Simulation summary

aluminum nitride (AlN), Hf on the Al site next to Ca on the Al site, charge +1, spin 1/2, about C1 symmetry, nucleus: N with 4 Al at 1.85 to 1.90 Å, 2.78 Å from the atom with the most spin by DD-PBE0 on HSE06 geometries -> ¹⁴N isotropic hyperfine coupling constant 3.35 MHz, ¹⁴N anisotropic hyperfine constant b (A∥ = a + 2b) 3.08 MHz, e²Qq/h (¹⁴N) 0.10 MHz, atomic spin population (Voronoi partitioning) 0.053 electrons
wurtzite GaN [P63mc], B on Ga's site next to Cd on Ga's site, charge 0, spin 1/2, about C1 symmetry, nucleus: N with 1 B at 1.61 Å, 2 Ga at 2.03 to 2.04 Å and 1 Cd at 2.35 Å, with the most spin by r2SCAN on HSE06 geometries (remark: in a test radical the isotropic part was over 25% off the all-electron value) -> ¹⁴N isotropic hyperfine coupling constant 39.7 MHz, ¹⁴N anisotropic hyperfine constant b (A∥ = a + 2b) 26.6 MHz
β-Si3N4 [P63/m], Pd on Si's site, charge -1, spin 3/2, about Cs symmetry, nucleus: N with 3 Si at 1.72 to 1.73 Å, 4.49 Å from the atom with the most spin by PBEsol on HSE06 geometries (remark: the ground state is unsure) -> ¹⁴N isotropic hyperfine coupling constant 1.57 MHz, ¹⁴N anisotropic hyperfine constant b (A∥ = a + 2b) 0.51 MHz, e²Qq/h (¹⁴N) -2.06 MHz, atomic spin population (Voronoi partitioning) 0.029 electrons
h-BN [P63/mmc], Be on B's site next to Si on B's site, at the measured lattice, charge +1, spin 1/2, about C1 symmetry, nucleus: N with 3 B at 1.44 to 1.48 Å, 2.51 Å from the atom with the most spin by DD-PBE0 on HSE06 geometries -> ¹⁴N isotropic hyperfine coupling constant 2.30 MHz, ¹⁴N anisotropic hyperfine constant b (A∥ = a + 2b) 3.13 MHz, e²Qq/h (¹⁴N) -0.30 MHz, atomic spin population (Voronoi partitioning) 0.060 electrons
β-gallium oxide, N on the O site next to Fe on the Ga site, charge +1, spin 5/2, on the Ga site with 6 O at a mean 2.00 Å and the O site with 3 Ga at a mean 1.87 Å, about Cs symmetry, nucleus: N with 1 O at 1.51 Å, 2 Ga at 1.96 Å and 1 Fe at 2.09 Å, part of the defect, 2.09 Å from the atom with the most spin by PBEsol on HSE06 geometries -> ¹⁴N isotropic hyperfine coupling constant 10.0 MHz, ¹⁴N anisotropic hyperfine constant b (A∥ = a + 2b) 1.36 MHz, e²Qq/h (¹⁴N) 7.61 MHz, atomic spin population (Voronoi partitioning) 0.127 electrons
Si2N2O [Cmc21], Bi on Si's site, charge 0, spin 1/2, about C1 symmetry, nucleus: N with 2 Si at 1.69 to 1.70 Å and 1 Bi at 2.12 Å, 3.46 Å from the atom with the most spin by r2SCAN on HSE06 geometries (remark: in a test radical the isotropic part was over 25% off the all-electron value) -> ¹⁴N isotropic hyperfine coupling constant 22.6 MHz, ¹⁴N anisotropic hyperfine constant b (A∥ = a + 2b) 3.62 MHz
monoclinic hafnium oxide, N on the O site next to In on the Hf site, charge +3, spin 1/2, on the O site with 3 Hf at a mean 2.08 Å, about C1 symmetry, nucleus: N with 2 O at 1.34 to 1.37 Å and 2 Hf at 2.43 to 2.58 Å, part of the defect and with the most spin by PBEsol on HSE06 geometries -> ¹⁴N isotropic hyperfine coupling constant 23.9 MHz, ¹⁴N anisotropic hyperfine constant b (A∥ = a + 2b) 35.8 MHz, e²Qq/h (¹⁴N) 4.86 MHz, atomic spin population (Voronoi partitioning) 0.588 electrons
bixbyite yttrium oxide, Y monovacancy next to N on the O site, charge +1, spin 1/2, on the Y site with 6 O at a mean 2.28 Å, about C1 symmetry, nucleus: N with 2 O at 1.36 Å and 2 Y at 2.87 to 2.94 Å, part of the defect and with the most spin by DFT-HSE06 -> ¹⁴N isotropic hyperfine coupling constant 43.2 MHz, ¹⁴N anisotropic hyperfine constant b (A∥ = a + 2b) 39.2 MHz, e²Qq/h (¹⁴N) 4.99 MHz, η_EFG 0.31, atomic spin population (Voronoi partitioning) 0.650 electrons, integrated s spin density inside the atomic PAW sphere 0.023 electrons